compound, symmetry, method, bulk modulus K [GPa]
Y₂MgGe₂, "P4/mbm, tetragonal", r²SCAN, 78
RaCd2V2O8, I41/acd, r²SCAN+U, 81